DFT results

- amorphous oxide of In and Ga in the atomic ratio 1:2, In atom (neighbours O at 2.07, 2.09, 2.13, 2.13, 2.21 and 2.53 Å; nearest metal Ga at 3.01 Å; 3.4 Å from the defect) at an O vacancy (charge +1; the missing O was bonded to 3 Ga; nearest metals Ga at 1.9 Å, Ga at 2.0 Å, Ga at 2.5 Å, In at 3.2 Å and Ga at 3.3 Å): HSE06 on r²SCAN geometries (remark: a learned potential made the glass; it may ionize in a larger cell; this form is never the stable one in HSE06) l = 0 component of the spin population in the atom's PAW augmentation sphere 0.003 electrons, p-orbital spin population in the atom's PAW sphere 0.001 electrons, d-orbital spin population in the atom's PAW sphere 0.000 electrons
- amorphous In-Ga-Zn-O (In:Ga:Zn = 1:3:2), In atom (neighbours O at 2.08, 2.13 and 2.13 Å; nearest metal Ga at 3.01 Å; 1.65 Å from the defect) with the most spin in its sphere at an O vacancy (charge +1; the missing O was bonded to 2 In, 1 Ga and 1 Zn; nearest metals In at 1.7 Å, Ga at 1.8 Å, Zn at 2.6 Å, In at 2.6 Å and Ga at 3.7 Å): LAK on r²SCAN geometries (remark: a learned potential made the glass; this form is never the stable one in HSE06) l = 0 component of the spin population in the atom's PAW augmentation sphere 0.102 electrons, p-orbital spin population in the atom's PAW sphere 0.095 electrons, d-orbital spin population in the atom's PAW sphere 0.005 electrons
- amorphous In-Ga-Zn-O (In:Ga:Zn = 10:1:1), In atom (neighbours O at 2.11, 2.12, 2.13 and 2.15 Å; nearest metal In at 3.32 Å; 2.16 Å from the defect) with the most spin in its sphere at an O vacancy (charge +1; the missing O was bonded to 4 In; nearest metals In at 2.2 Å, In at 2.3 Å, In at 2.4 Å and In at 2.7 Å): HSE06 on r²SCAN geometries (remark: a learned potential made the glass; it may ionize in a larger cell; this form is never the stable one in HSE06) l = 0 component of the spin population in the atom's PAW augmentation sphere 0.076 electrons, p-orbital spin population in the atom's PAW sphere 0.045 electrons, d-orbital spin population in the atom's PAW sphere 0.005 electrons
- a-InGaZnO4 (cooling rate 270 K/ps), In atom (neighbours O at 2.10, 2.12, 2.14 and 2.14 Å; nearest metal In at 3.13 Å; 2.18 Å from the defect) with the most spin in its sphere at an O vacancy (charge +1; the missing O was bonded to 2 In, 1 Ga and 1 Zn; nearest metals Ga at 1.9 Å, Zn at 2.0 Å, In at 2.2 Å, In at 2.3 Å and Ga at 3.7 Å): HSE06 on r²SCAN geometries (remark: a learned potential made the glass; it may ionize in a larger cell; this form is never the stable one in HSE06) l = 0 component of the spin population in the atom's PAW augmentation sphere 0.058 electrons, p-orbital spin population in the atom's PAW sphere 0.021 electrons, d-orbital spin population in the atom's PAW sphere 0.005 electrons
- amorphous form of Ga2O3, Ga atom (neighbours O at 1.88, 1.89, 1.90, 2.01 and 2.09 Å; nearest metal Ga at 2.80 Å; 4.26 Å from the defect) at an O vacancy (charge +1; the missing O was bonded to 2 Ga; nearest metals Ga at 1.8 Å, Ga at 1.9 Å, Ga at 2.6 Å, Ga at 3.6 Å and Ga at 3.6 Å): LAK on r²SCAN geometries (remark: a learned potential made the glass; the structure isn't a minimum in HSE06; this form is never the stable one in HSE06) l = 0 component of the spin population in the atom's PAW augmentation sphere 0.001 electrons, p-orbital spin population in the atom's PAW sphere 0.002 electrons, d-orbital spin population in the atom's PAW sphere 0.001 electrons
- amorphous oxide of In and Zn in the atomic ratio 1:3, O atom (neighbours Zn at 1.99 Å (which has 4 O), Zn at 2.06 Å (5 O), In at 2.12 Å (5 O), In at 2.18 Å (4 O); 3.13 Å from the defect) at an O vacancy (charge +1; the missing O was bonded to 1 In and 3 Zn; nearest metals In at 1.9 Å, Zn at 2.2 Å, Zn at 2.5 Å, Zn at 2.5 Å and In at 3.3 Å): LAK on r²SCAN geometries (remark: a learned potential made the glass; it may ionize in a larger cell; this form is never the stable one in HSE06) l = 0 component of the spin population in the atom's PAW augmentation sphere 0.009 electrons, p-orbital spin population in the atom's PAW sphere 0.048 electrons
- amorphous In-Ga-Zn-O (In:Ga:Zn = 1:1:2), In atom (neighbours O at 2.09, 2.16, 2.16, 2.31 and 2.57 Å; nearest metal Ga at 3.18 Å; 2.05 Å from the defect) with the most spin in its sphere at an O vacancy holding one H (charge 0; as H on metal; the missing O was bonded to 1 In, 1 Ga and 2 Zn; nearest metals In at 2.0 Å, In at 2.0 Å, Zn at 2.1 Å, Ga at 2.6 Å and Zn at 3.3 Å): HSE06 on r²SCAN geometries (remark: a learned potential made the glass; it may ionize in a larger cell; this form is never the stable one in HSE06) l = 0 component of the spin population in the atom's PAW augmentation sphere 0.078 electrons, p-orbital spin population in the atom's PAW sphere 0.041 electrons, d-orbital spin population in the atom's PAW sphere 0.011 electrons
- amorphous In-Ga-Zn-O (In:Ga:Zn = 5:1:6), Zn atom (neighbours O at 1.90, 1.92 and 1.94 Å; nearest metal Ga at 2.69 Å; 5.12 Å from the defect) at an O vacancy holding one H (charge 0; as H on metal; the missing O was bonded to 3 In and 1 Ga; nearest metals In at 2.2 Å, Ga at 2.5 Å, In at 2.7 Å, In at 2.9 Å and Zn at 3.4 Å): r2SCAN (remark: a learned potential made the glass; it may ionize in a larger cell; this form is never the stable one in HSE06) l = 0 component of the spin population in the atom's PAW augmentation sphere 0.031 electrons, p-orbital spin population in the atom's PAW sphere 0.048 electrons, d-orbital spin population in the atom's PAW sphere 0.019 electrons
- amorphous In-Ga-Zn-O (In:Ga:Zn = 3:2:1), Ga atom (neighbours O at 1.84, 1.86, 1.88 and 1.91 Å; H at 1.91 Å; nearest metal Zn at 2.87 Å; 1.91 Å from the defect) at interstitial H (charge 0; as H on metal; nearest metals Ga at 1.9 Å, In at 2.4 Å, In at 2.5 Å, In at 2.6 Å and Ga at 2.9 Å): LAK on r²SCAN geometries (remark: a learned potential made the glass; this form is never the stable one in HSE06) l = 0 component of the spin population in the atom's PAW augmentation sphere -0.011 electrons, p-orbital spin population in the atom's PAW sphere -0.010 electrons, d-orbital spin population in the atom's PAW sphere 0.020 electrons
- amorphous oxide of In and Zn in the atomic ratio 2:1, In atom (neighbours O at 2.05, 2.12, 2.18, 2.29, 2.31 and 2.54 Å; nearest metal In at 3.23 Å; 4.47 Å from the defect) at an O vacancy (charge +1; the missing O was bonded to 4 In; nearest metals In at 1.7 Å, In at 2.4 Å, In at 2.5 Å, In at 2.8 Å and Zn at 3.6 Å): HSE06 on r²SCAN geometries (remark: a learned potential made the glass; it may ionize in a larger cell; this form is never the stable one in HSE06) l = 0 component of the spin population in the atom's PAW augmentation sphere 0.002 electrons, p-orbital spin population in the atom's PAW sphere 0.000 electrons, d-orbital spin population in the atom's PAW sphere 0.001 electrons
- amorphous In-Ga-Zn-O (In:Ga:Zn = 4:2:3), Zn atom (neighbours O at 1.97, 1.98, 2.15 and 2.20 Å; nearest metal In at 3.06 Å; 2.03 Å from the defect) at an O vacancy (charge +1; the missing O was bonded to 3 In and 1 Zn; nearest metals Zn at 2.0 Å, In at 2.1 Å, In at 2.6 Å, In at 3.1 Å and Zn at 3.6 Å): LAK on r²SCAN geometries (remark: a learned potential made the glass; it may ionize in a larger cell; this form is never the stable one in HSE06) l = 0 component of the spin population in the atom's PAW augmentation sphere 0.016 electrons, p-orbital spin population in the atom's PAW sphere 0.010 electrons, d-orbital spin population in the atom's PAW sphere 0.004 electrons
- amorphous In-Ga-Zn-O (In:Ga:Zn = 4:1:1), In atom (neighbours O at 2.11, 2.12, 2.14, 2.26, 2.32 and 2.38 Å; H at 2.20 Å; nearest metal In at 3.24 Å; 2.2 Å from the defect) at interstitial H (charge 0; as H on metal; nearest metals In at 2.2 Å, In at 2.6 Å, Ga at 2.6 Å, In at 2.7 Å and In at 3.0 Å): LAK on r²SCAN geometries (remark: a learned potential made the glass; the structure isn't a minimum in HSE06; this form is never the stable one in HSE06) l = 0 component of the spin population in the atom's PAW augmentation sphere -0.013 electrons, p-orbital spin population in the atom's PAW sphere -0.006 electrons, d-orbital spin population in the atom's PAW sphere 0.010 electrons